DFT results

r2SCAN gives the 193Ir Mössbauer parameters of tetragonal Mg2Rh2IrZn5 intermetallic in P4/mbm an iridium isomer shift referenced to metallic iridium of -1.38 mm/s.
r2SCAN+rVV10 gives antiperovskite Sr3BiN a main component Vzz of the EFG tensor at Sr of -20.1 ×10²¹ V/m², a ηQ(Sr) of 0.00, a magnitude of the Sr quadrupole coupling constant of 148 MHz, a highest pure quadrupole resonance frequency of strontium of 24.6 MHz, a main component Vzz of the EFG tensor at Bi of 0.00 ×10²¹ V/m² and a main component Vzz of the EFG tensor at N of 0.00 ×10²¹ V/m².
r2SCAN+rVV10 shifted to the HSE06 gap predicts that triclinic C14H12N2O3S in P-1 has a refractive index at 589 nm in a direction 35° from the a axis of 1.78, an index of refraction at 36° to the b-axis for a wavelength of 589 nm of 1.86 and a principal refractive index at 589 nm (axis inclined 41° to c) of 1.99.
HSE06 predicts that monoclinic NaUBr5 (sodium uranium bromide) in C2/c has a max. abs. magnetic moment per U atom (within atomic spheres) of 1.94 μB.
r2SCAN+rVV10 gives C12H18MoN6O3 in R-3 a formation energy from the elements of -0.27 eV atom⁻¹.
r2SCAN predicts that triclinic Ca2MoN3 (calcium molybdenum nitride) in P-1 has an elastic constant C11 of 133 GPa, an elastic constant C12 of 65.6 GPa, an elastic constant C13 of 59.9 GPa, an elastic constant C22 of 200 GPa, an elastic constant C23 of 76.1 GPa and an elastic constant C33 of 167 GPa.
In the lab, Sn(SeO3)2 (α, cubic, Pa-3) shows a density of 4.534 g/cm³ (single crystal, calculated from X-ray cell). r2SCAN+rVV10 gives rhombohedral tin(IV) selenite in R3 an energy above the convex hull of 62 meV/atom, a cohesive energy per atom of 4.01 eV atom⁻¹, a D_calc of 4.76 g/cm³ and a DFT+SOC formation energy of -1.118 eV atom⁻¹.
r2SCAN+rVV10 gives orthorhombic Sn5Sb4Te in Immm an unscreened Drude plasma frequency ħω_p of 7.65 eV, a smallest eigenvalue of the unscreened plasma frequency tensor of 7.29 eV, a lowest plasmon frequency of 14.81 eV, a Q_LSP (−ε′/ε″) at 633 nm of 0.89, a solar absorptivity of the opaque material of 20 % and a daylight transmittance of a 10 nm film of 13 %.